Calculated properties

crystal & symmetry & system & theory & result \\
\hline
orthorhombic Rb6O2ClBr & Cmmm, No. 65 & - & r2SCAN meta-GGA & calculated lowest direct band-gap energy E_dir 0.993 eV \\
orthorhombic Sn2Ge3Se2Te3 & Imm2, No. 44 & uniaxial strain ∥ [001]: +3% & r2SCAN meta-GGA & E(ε) − E(0) 1.741 meV per atom; longitudinal stress in uniaxial tension (+) or compression (−) 0.631 GPa \\
tetragonal Ta8V & I4/mmm, No. 139 & - & SevenNet-l3i5 (machine-learned potential) & lowest optical-branch frequency at the BZ center (negative for an imaginary mode) 59.67 cm-1 \\
monoclinic Ni3Cu7 & C2/m, No. 12 & - & DFT (PBEsol) & mean atomic volume 11.0 Å3/atom \\